Computed values

compound & space group & system & method & result \\
\hline
Ca$_{4}$LuO(BO$_{3}$)$_{3}$ & No. 8 & T/K = 300 & r²SCAN & κ$_{L}$ (isotopically pure) 2.1 W/(m·K); lattice thermal conductivity at a grain size of 100 nm 1.8 W/(m·K); lattice thermal diffusivity (D$_{lat}$) 0.86 mm²/s; anharmonic phonon line width in % of frequency (heat-capacity-weighted average) 3.8 \\
NaBC$_{4}$O$_{8}$ & No. 63 & T/K = 300 & r²SCAN & κ$_{L}$ (isotopically pure) 1.7 W/(m·K); lattice thermal conductivity at a grain size of 100 nm 1.5 W/(m·K); anharmonic phonon line width in % of frequency (heat-capacity-weighted average) 2.8 \\